Computed values

Nb4GeB [P4/mcc, no. 124]
functional: DFT (r2SCAN)
4d orbital population per Nb atom (occupied states): 4.2
occupied Nb 4d band centre relative to EF: -2.27 eV
4s orbital population per Ge atom (occupied states): 1.2
occupied Ge 4s band centre relative to EF: -9.63 eV
4p orbital population per Ge atom (occupied states): 2.8
occupied Ge 4p band centre relative to EF: -3.84 eV

Ti6VO12 [P-1]
functional: r2SCAN+U
C24: 4.4 GPa
C25: 11.4 GPa
C26: -22.7 GPa
C34: 20.2 GPa
C35: 15.1 GPa
C36: 9.7 GPa